RPBE//rev-vdW-DF2 predicts that the reaction (CH3)2NNH2* → N(CH3)2* + NH2* on Mo(110) precovered with 1.7 C6H6 per nm² (1.75 nm² cell) (remark: any barrier to entering the layer is left out) has an apparent activation energy relative to the gas-phase reactant of 0.23 eV.

rev-vdW-DF2 predicts that the dissociation of adsorbed H$_2$O to adsorbed OH and H on Ru(0001) with 2.5 preadsorbed acetylacetonate ligands per nm² (1.59 nm² cell, acac: acetylacetonate) (remark: this method missed its lab check on clean surfaces' barriers; any barrier to entering the layer is left out) has an apparent activation energy relative to the gas-phase reactant of -0.04 eV.